We ran HISS+SOC on CdPb$_{3}$Te$_{4}$ (space group Pmmm, orthorhombic) (+2% biaxial strain in the (001) plane) and found that its calculated energy band gap is 0.00 eV.
When Ti$_{2}$B (space group R3m, rhombohedral) is calculated with r²SCAN, the D(E) averaged from about 0.2 eV below to about 0.2 eV above E$_{F}$ is 0.670 states/eV per atom, the free-carrier plasma energy averaged over all directions is 3.083 eV, the ab-plane unscreened plasma frequency is 3.593 eV, the ħω_p,c is 1.643 eV, the ⟨ρλ⟩ (orientational average) is 15.02 10⁻¹⁶ Ω m² and the resistivity–mean free path product in the basal plane is 11.35 10⁻¹⁶ Ω m².